Within a relaxation time of 10 fs in r2SCAN with spin-orbit coupling, cubic Tl3TaSe4 in No. 217 (temperature: 600, doping: 21) is found to have a power factor S²σ at optimal electron doping at 600 K for a relaxation time of 10 fs of 31.7 μW/(cm K²) and a maximum p-type power factor at 600 K (τ = 10 fs) of 51.3 μW/(cm K²).
Within r2SCAN, LiRh2Si in Fm-3m is found to have a ΔEf of -0.88 eV atom⁻¹.
Within r2SCAN+rVV10, for the best-conducting or the mean polarisation, hexagonal BaTl2 in No. 194 (remark: above a zero of ε1 at 0.35 eV that is too damped to count) is found to have a lowest plasmon excitation energy (polarization-averaged or polarized along the best-conducting direction) of 8.69 eV.
trigonal CdSb2Po2I4 in No. 156 was studied in HSE06+D3, where its calculated direct band gap equals 0.91 eV, its mass per unit volume equals 6.82 g/cm^3 and its energy relative to the most stable decomposition products equals 14 meV atom⁻¹.
Within r2SCAN, tetragonal BiAsO4 in No. 88 is found to have an optical permittivity ε_opt of 4.98, a minimum optical phonon frequency at q = 0 of 77 cm⁻¹ and a maximum phonon frequency ω_max at Γ (with NAC) of 861 cm⁻¹.
Within r2SCAN, hexagonal YB3O6 in No. 176 is found to have a magnetic moment of 0.00 μB/atom.
monoclinic YZr2S4 in No. 12 was studied in r2SCAN, where its spectral width of the transparent region above the lowest plasmon frequency equals 0.00 eV, its energy width of the hyperbolic regime equals 0.76 eV, its chroma equals 29, its CIELAB lightness equals 64, its a* (+ red, − green) equals 7 and its b* (yellowness/blueness) equals 28.
tetragonal Li3CuTiSe4 in No. 111 (temperature: 600, doping: 21) was studied in scattering in proportion to the density of states in r2SCAN with spin-orbit coupling, where its S (n-type, 10²¹ cm⁻³, 600 K, 1/τ ∝ DOS) equals -9 μV/K and its thermoelectric power for 10²¹ holes/cm³ at 600 K assuming a relaxation time inversely proportional to the density of states equals 98 μV/K.
tetragonal Pd5ZnSe in No. 123 was studied in phonons alone in PBEsol, at 300 K, where its electron mean free path λ (300 K) equals 14.7 nm.
Within r2SCAN, rhombohedral Mg2TiSiO6 in No. 146 is found to have an optical permittivity ε_opt of 3.79, a minimum optical phonon frequency at q = 0 of 244 cm⁻¹ and a maximum phonon frequency ω_max at Γ (with NAC) of 856 cm⁻¹.
cubic Ca3BiBr3 in No. 221 was studied in r2SCAN+rVV10, where its ΔEf equals -1.86 eV atom⁻¹.
tetragonal LiMgN in No. 129 was studied in r2SCAN, where its optical permittivity ε_opt equals 5.04, its minimum optical phonon frequency at q = 0 equals -129 cm⁻¹ and its maximum phonon frequency ω_max at Γ (with NAC) equals 717 cm⁻¹.